Simulation summary

wurtzite aluminum nitride [P6₃mc, hexagonal], Si–Ge complex (SiAl–GeAl), charge +1, spin 1/2, about Cs symmetry, nucleus: Al with 4 N at 1.88 to 1.90 Å, 3.13 Å from the atom with the most spin, mean of 2 alike / HSE06 (remark: this charge is never the stable one) / ²⁷Al quadrupolar coupling constant -2.93 MHz / η 0.75 / atomic spin population (Voronoi partitioning) 0.004 electrons / s-projected spin magnetization within the atom's PAW sphere -0.001 electrons / spin-up minus spin-down p occupation in the atom's PAW sphere -0.002 electrons